Compound & System & Method & Remark & Result \\
\hline
Si–F bond cleavage in Si(OH)3-F by H2O in aqueous solution & in water alone, 1 additional explicit solvent water, associative mechanism & ωB97M-V/SMD//B3LYP-D4 & this method missed its lab check & free energy of activation ΔG_act (25 °C, max. rise from reactants or any prior minimum) 95.4 kJ mol⁻¹; decadic logarithm of the Eyring–Polanyi rate per bond in s⁻¹ at 25 °C in neat water -3.9 \\
Zn–O cleavage by HBr(aq) in Zn(OH)(H2O)2–OZn(OH)(H2O)2 (In, Ga, Zn or Sn oxide model cluster, e.g. for IGZO or ITO) & microsolvated by 3 additional waters, etchant at 1 mol L⁻¹ with its components already associated, alternative to the lowest-energy path found, new group first adds to the metal & PBE0-D3(BJ)/SMD//B3LYP-D4 & this method missed its lab check; rough, as a constrained structure stands in for a saddle; the metal has fewer neighbors than in many solids, so may react far more easily than its film; the metal may hold too few waters; ωB97M-V's barriers on metals are below measured ones; forms with a further bridge, which can be much lower, were left out & free energy of activation ΔG_act (25 °C, max. rise from reactants or any prior minimum) 46.7 kJ mol⁻¹ \\
Zr-O bond breaking by H3PO4(aq) in ZrO2 modeled as a Zr(OH)3-OZr(OH)3 cluster & microsolvated by 2 additional H2O, etchant at 1 M, associative route (new group binds the metal first), not the lowest identified & ωB97M-V/SMD//B3LYP-D4 & this method missed its lab check; the metal has fewer neighbors than in many solids, so may react far more easily than its film; the metal may hold too few waters; ωB97M-V's barriers on metals are below measured ones; forms with a further bridge, which can be much lower, were left out & free energy of activation ΔG_act (25 °C, max. rise from reactants or any prior minimum) 62.6 kJ mol⁻¹ \\
the aqueous cleavage of the Si-Si bond of SiH2F-SiH3 (a cluster model of silicon) by HF with H3O⁺ & 3 further explicit waters, etchant at 1 mol/L, its parts already together, associative path & ωB97M-V/C-PCM//B3LYP-D4 & this method missed its lab check & free energy of activation ΔG_act (25 °C, max. rise from reactants or any prior minimum) 146.5 kJ mol⁻¹; log10(k_Eyring/s⁻¹) per bond at 25 °C with 1 mol/L pre-associated etchant -12.9 \\
aqueous Si-N bond scission in Si(OSiH3)(NH2)2-NHSiH3, a silicon oxynitride cluster, by HF in the presence of H3PO4 & 3 additional explicit water molecules, 1 M preassociated etchant, associative pathway & r2SCAN-D4/SMD//B3LYP-D4 & this method missed its lab check; probably overstates the barrier, as another protonated group would leave first; another of the molecules may react from a side branch more easily; ωB97M-V's Si-N barriers are far below those from measured etch rates & largest free energy barrier at 25 °C measured from the reactants or any preceding on- or off-pathway minimum 77.8 kJ mol⁻¹; log10(k_Eyring/s⁻¹) per bond at 25 °C with 1 mol/L pre-associated etchant -0.8 \\
the aqueous cleavage of the Si-O bond of Si-OH at a bridgehead of the cage Si(OSiH2O)3SiH (a cluster model of SiO2) by acid hydrolysis with H3O⁺ & 3 further explicit waters, etchant at 1 mol/L, associative path & PBE0-D3(BJ)/SMD//B3LYP-D4 & this method missed its lab check; probably too high, as the hydronium must stay beside the bond & free energy of activation ΔG_act (25 °C, max. rise from reactants or any prior minimum) 85.1 kJ mol⁻¹; per-bond log10 TST rate (rate in s⁻¹) for 1 M etchant at T = 25 °C -2.1 \\
AlCl2(H2O)–OAl(OH)2(H2O) + H3O⁺(aq) (Al–O acid hydrolysis, Al2O3 cluster model) & 1 M etchant, +3 explicit H2O, hydrolytic cleavage & LC-ωPBE-D3(BJ)/SMD//B3LYP-D4 & this method missed its lab check; the metal has fewer neighbors than in many solids, so may react far more easily than its film; the metal may hold too few waters; ωB97M-V's barriers on metals are below measured ones; forms with a further bridge, which can be much lower, were left out & free energy of activation ΔG_act (25 °C, max. rise from reactants or any prior minimum) 31.7 kJ mol⁻¹; per-bond log10 TST rate (rate in s⁻¹) for 1 M etchant at T = 25 °C 7.2 \\
reaction of Si(OSiH3)3–OSiH3 (model compound for SiO2) with H3PO4 and the H3O⁺ ion that cleaves the Si–O linkage in water & 3 additional explicit water molecules, 1 M preassociated etchant, associative pathway & ωB97M-V/SMD//B3LYP-D4 & this method missed its lab check & free energy of activation ΔG_act (25 °C, max. rise from reactants or any prior minimum) 81.1 kJ mol⁻¹; log10(k_Eyring/s⁻¹) per bond at 25 °C with 1 mol/L pre-associated etchant -1.4 \\
reaction in water in which H2O2, acting with the H3O⁺ cation, oxidizes the In–P bond of In(OH)2(H2O)-PH2 (a molecular model of InP) & 3 extra waters included explicitly, relative to the preassociated etchant at 1 M, multistep oxidation path & r2SCAN-D4/SMD//B3LYP-D4 & this method missed its lab check; the metal has fewer neighbors than in many solids, so may react far more easily than its film; the metal may hold too few waters; ωB97M-V's barriers on metals are below measured ones & free energy of activation ΔG_act (25 °C, max. rise from reactants or any prior minimum) 60.4 kJ mol⁻¹; log10(k_Eyring/s⁻¹) per bond at 25 °C with 1 mol/L pre-associated etchant 2.2 \\
W–O bond cleavage in WO2(OH)-OWO2OH (a cluster model of WO3) by OH⁻ in aqueous solution & 1 M etchant, +6 explicit H2O, hydrolytic cleavage & ωB97M-V/C-PCM//B3LYP-D4 & this method missed its lab check; the metal has fewer neighbors than in many solids, so may react far more easily than its film; the metal may hold too few waters; ωB97M-V's barriers on metals are below measured ones; forms with a further bridge, which can be much lower, were left out & free energy of activation ΔG_act (25 °C, max. rise from reactants or any prior minimum) 35.6 kJ mol⁻¹; per-bond log10 TST rate (rate in s⁻¹) for 1 M etchant at T = 25 °C 6.5 \\
reaction of the silicon oxynitride model cluster Si(OH)3-OSi(NH2)3 with HF and H3O⁺ in water to break the Si–O bond & 3 additional explicit water molecules, 1 M preassociated etchant, associative pathway & r2SCAN-D4/SMD//B3LYP-D4 & this method missed its lab check & free energy of activation ΔG_act (25 °C, max. rise from reactants or any prior minimum) 34.8 kJ mol⁻¹; log10(k_Eyring/s⁻¹) per bond at 25 °C with 1 mol/L pre-associated etchant 6.7 \\
HF-assisted peracetic acid oxidation of the Si–H bond in Si(SiH3)2F-H in water (Si cluster model) & 3 extra waters included explicitly, relative to the preassociated etchant at 1 M, multistep oxidation path & LC-ωPBE-D3(BJ)/SMD//B3LYP-D4 & this method missed its lab check & free energy of activation ΔG_act (25 °C, max. rise from reactants or any prior minimum) 113.3 kJ mol⁻¹; log10(k_Eyring/s⁻¹) per bond at 25 °C with 1 mol/L pre-associated etchant -7.0 \\
GaF2(H2O)–NHGa(OH)2(H2O) + H3O⁺(aq) (Ga–N acid hydrolysis, GaN cluster model) & 1 M etchant, +3 explicit H2O, hydrolytic cleavage & LC-ωPBE-D3(BJ)/SMD//B3LYP-D4 & this method missed its lab check; the metal has fewer neighbors than in many solids, so may react far more easily than its film; the metal may hold too few waters; ωB97M-V's barriers on metals are below measured ones; forms with a further bridge, which can be much lower, were left out & free energy of activation ΔG_act (25 °C, max. rise from reactants or any prior minimum) 77.3 kJ mol⁻¹; per-bond log10 TST rate (rate in s⁻¹) for 1 M etchant at T = 25 °C -0.8 \\
aqueous-phase hydrolysis of the Si-Ge linkage by water in the Si(GeH3)(OH)2-GeH3 cluster representing SiGe & no further explicit waters, etchant at 1 mol/L, an alternative to the lowest path found, direct path with no adduct & PBE0-D3(BJ)/SMD//B3LYP-D4 & this method missed its lab check; ωB97M-V's barriers for Ge and SiGe are far above those from measured etch rates & free energy of activation ΔG_act (25 °C, max. rise from reactants or any prior minimum) 129.5 kJ mol⁻¹ \\
Si-Ge bond oxidation in an aqueous medium with H2O2 as the oxidizing agent (SiGe represented by a SiH2(GeH3)-GeH3 cluster) & 4 addl. explicit H2O, 1 M etchant, alt. path (not lowest found), stepwise oxidation & LC-ωPBE-D3(BJ)/SMD//B3LYP-D4 & this method missed its lab check; ωB97M-V's barriers for Ge and SiGe are far above those from measured etch rates & free energy of activation ΔG_act (25 °C, max. rise from reactants or any prior minimum) 159.5 kJ mol⁻¹ \\
the aqueous cleavage of the Si-Si bond of SiH2(SiH3)-SiH3 (a cluster model of silicon) by F⁻ & no further explicit waters, etchant at 1 mol/L, associative path & r2SCAN-D4/SMD//B3LYP-D4 & this method missed its lab check; rough, as its top isn't a saddle; with so few waters the barrier may be far off & free energy of activation ΔG_act (25 °C, max. rise from reactants or any prior minimum) 60.1 kJ mol⁻¹; per-bond log10 TST rate (rate in s⁻¹) for 1 M etchant at T = 25 °C 2.3 \\
Si–Si bond cleavage in the silicon cluster model SiHF2-SiH3 by OH⁻ in the presence of N(CH3)4⁺ in aqueous solution & microsolvated by 3 additional H2O, c(preassociated etchant) = 1 mol/L, competing associative path, not the lowest path found & ωB97M-V/C-PCM//B3LYP-D4 & this method missed its lab check; rough, as a constrained structure stands in for a saddle & free energy of activation ΔG_act (25 °C, max. rise from reactants or any prior minimum) 52.8 kJ mol⁻¹ \\
the aqueous cleavage of the Si-N bond of SiF3-NHCH3 (a cluster model of SiCN) by HF with H3O⁺ & 3 further explicit waters, etchant at 1 mol/L, its parts already together, an alternative to the lowest path found, associative path & ωB97M-V/SMD//B3LYP-D4 & this method missed its lab check; ωB97M-V's Si-N barriers are far below those from measured etch rates & free energy of activation ΔG_act (25 °C, max. rise from reactants or any prior minimum) 72.6 kJ mol⁻¹ \\
pure-water hydrolysis of Si-O in Si(CH2OH)(OH)2-OSiH3, a cluster model of a low-κ film or a silane monolayer & in neat water with 3 additional explicit waters, associative route & ωB97M-V/C-PCM//B3LYP-D4 & this method missed its lab check & free energy of activation ΔG_act (25 °C, max. rise from reactants or any prior minimum) 85.5 kJ mol⁻¹; decadic logarithm of the Eyring–Polanyi rate per bond in s⁻¹ at 25 °C in neat water -2.2 \\
Hf-O bond breaking by HF(aq) in HfO2 modeled as a HfF3-OHf(OH)3 cluster & microsolvated by 3 additional H2O, etchant at 1 M, associative route (new group binds the metal first), not the lowest identified & ωB97M-V/C-PCM//B3LYP-D4 & this method missed its lab check; the metal has fewer neighbors than in many solids, so may react far more easily than its film; the metal may hold too few waters; ωB97M-V's barriers on metals are below measured ones; forms with a further bridge, which can be much lower, were left out & free energy of activation ΔG_act (25 °C, max. rise from reactants or any prior minimum) 73.0 kJ mol⁻¹ \\
NH3-facilitated water attack on cluster-modeled SiGe (SiH3-GeH3) with Si-Ge bond rupture in an aqueous medium & with 3 extra water molecules treated explicitly, 1 mol L⁻¹ etchant, direct pathway involving no adduct & ωB97M-V/SMD//B3LYP-D4 & this method missed its lab check; ωB97M-V's barriers for Ge and SiGe are far above those from measured etch rates & free energy of activation ΔG_act (25 °C, max. rise from reactants or any prior minimum) 71.7 kJ mol⁻¹; per-bond log10 TST rate (rate in s⁻¹) for 1 M etchant at T = 25 °C 0.2; log_10 of the second-order transition-state theory rate constant per bond in M⁻¹ s⁻¹ (25 °C, dilute limit) 0.2 \\
SiH(CH3)2-OSiH3 (a model compound for silanized oxides or low-k films) undergoing Si–O cleavage by HF2⁻ in aqueous medium & 1 M etchant, 3 more waters treated explicitly, associative channel & DLPNO-CCSD(T)/CBS//B3LYP-D4 plus ωB97M-V/SMD solvation & this method missed its lab check & free energy of activation ΔG_act (25 °C, max. rise from reactants or any prior minimum) 80.2 kJ mol⁻¹; per-bond log10 TST rate (rate in s⁻¹) for 1 M etchant at T = 25 °C -1.3 \\
Si–N bond cleavage in Si(CH3)2(NH2)-NHSiH3 (a cluster model of SiCN) by H2F3⁻ in aqueous solution & 1 M etchant, 3 more waters treated explicitly, associative channel & ωB97M-V/SMD//B3LYP-D4 & this method missed its lab check; probably overstates the barrier, as another protonated group would leave first; ωB97M-V's Si-N barriers are far below those from measured etch rates & free energy of activation ΔG_act (25 °C, max. rise from reactants or any prior minimum) 43.1 kJ mol⁻¹; per-bond log10 TST rate (rate in s⁻¹) for 1 M etchant at T = 25 °C 5.2; log_10 of the second-order transition-state theory rate constant per bond in M⁻¹ s⁻¹ (25 °C, dilute limit) 9.7 \\
Si-O bond breaking by HF in the water-solvated Si(CH3)(OH)2-OSiH3 cluster model of a low-permittivity organosilicate & 1 M etchant, 4 more waters treated explicitly, associative channel & PBE0-D3(BJ)/SMD//B3LYP-D4 & this method missed its lab check & free energy of activation ΔG_act (25 °C, max. rise from reactants or any prior minimum) 68.1 kJ mol⁻¹; per-bond log10 TST rate (rate in s⁻¹) for 1 M etchant at T = 25 °C 0.9 \\
the aqueous oxidation of the Si-H bond of SiH(SiH3)2-H (a cluster model of silicon) by H2O2 & 2 further explicit waters, etchant at 1 mol/L, an alternative to the lowest path found, one-step oxidation & ωB97M-V/SMD//B3LYP-D4 & this method missed its lab check; a closed shell was kept, though an open one is lower; probably too high, as this functional overestimates saddles with a long O-O bond & free energy of activation ΔG_act (25 °C, max. rise from reactants or any prior minimum) 182.6 kJ mol⁻¹ \\
Ti–O bond cleavage in Ti(OH)2F-OTi(OH)3 (a cluster model of TiO2) by HF2⁻ in aqueous solution & microsolvated by 3 additional H2O, etchant at 1 M, associative route (new group binds the metal first), not the lowest identified & PBE0-D3(BJ)/SMD//B3LYP-D4 & this method missed its lab check; the metal has fewer neighbors than in many solids, so may react far more easily than its film; the metal may hold too few waters; ωB97M-V's barriers on metals are below measured ones; forms with a further bridge, which can be much lower, were left out & free energy of activation ΔG_act (25 °C, max. rise from reactants or any prior minimum) 54.3 kJ mol⁻¹ \\
aqueous-phase hydrolysis by H2O of the Si–O bond of the SiO_xN_y model cluster Si(OH)3-OSi(NH2)3 & 3 additional explicit water molecules, pure water, associative pathway, not the lowest one found & ωB97M-V/C-PCM//B3LYP-D4 & this method missed its lab check & free energy of activation ΔG_act (25 °C, max. rise from reactants or any prior minimum) 90.2 kJ mol⁻¹ \\
Ge–Si bond oxidation by aqueous H2O2/HCl in the GeH(SiH3)(OH)-SiH3 cluster model of SiGe & 3 explicit H2O added, c(etchant) = 1 mol/L, etchant parts already associated, alternative path other than the lowest, multistep oxidation & r2SCAN-D4/SMD//B3LYP-D4 & this method missed its lab check; ωB97M-V's barriers for Ge and SiGe are far above those from measured etch rates & free energy of activation ΔG_act (25 °C, max. rise from reactants or any prior minimum) 65.9 kJ mol⁻¹ \\
Si(CH3)2F-OSiH3 + H2O reaction (aqueous, H3PO4-assisted, Si-O cleavage, low-k OSG cluster model) & 1 M etchant, 3 more waters treated explicitly, associative channel & PBE0-D3(BJ)/SMD//B3LYP-D4 & this method missed its lab check & free energy of activation ΔG_act (25 °C, max. rise from reactants or any prior minimum) 86.0 kJ mol⁻¹; per-bond log10 TST rate (rate in s⁻¹) for 1 M etchant at T = 25 °C -2.3 \\
the aqueous cleavage of the Si-O bond of Si(OH)3-OH by water (helped by H2PO4⁻) & 3 further explicit waters, etchant at 1 mol/L, associative path & r2SCAN-D4/SMD//B3LYP-D4 & this method missed its lab check & free energy of activation ΔG_act (25 °C, max. rise from reactants or any prior minimum) 60.0 kJ mol⁻¹; per-bond log10 TST rate (rate in s⁻¹) for 1 M etchant at T = 25 °C 2.3 \\
In-As bond oxidation in an aqueous medium with H2O2 as the oxidizing agent (InAs represented by an In(OH)2(H2O)-AsH2 cluster) & 1 further explicit water, etchant at 1 mol/L, an alternative to the lowest path found, multistep oxidation & PBE0-D3(BJ)/SMD//B3LYP-D4 & this method missed its lab check; the metal has fewer neighbors than in many solids, so may react far more easily than its film; the metal may hold too few waters; ωB97M-V's barriers on metals are below measured ones & free energy of activation ΔG_act (25 °C, max. rise from reactants or any prior minimum) 110.0 kJ mol⁻¹ \\
aqueous cleavage of the Si-O bond of Si(OH)3-OPO(OH)2 (a cluster model of phosphosilicate glass) by two HF & 3 additional explicit water molecules, 1 M preassociated etchant, associative pathway & PBE0-D3(BJ)/SMD//B3LYP-D4 & this method missed its lab check & free energy of activation ΔG_act (25 °C, max. rise from reactants or any prior minimum) 34.9 kJ mol⁻¹; log10(k_Eyring/s⁻¹) per bond at 25 °C with 1 mol/L pre-associated etchant 6.7 \\